Simulation summary

At the DFT-r2SCAN level, Cu2Cd5 (Ibam) shows a net magnetic moment μ of 0.0 μB per atom. According to DFT-r2SCAN, a (110)-oriented η-diiron carbide surface has a work function Φ of 4.2 eV. According to r2SCAN+U+rVV10, tetragonal LiCuO2 (I4_1/amd) has a modulus of rigidity of 63 GPa and a Young's modulus of 156 GPa. At the DFT-r2SCAN level, Zr6Ni7Sn6 (C222) shows a ΔH_f of -0.7 eV atom⁻¹.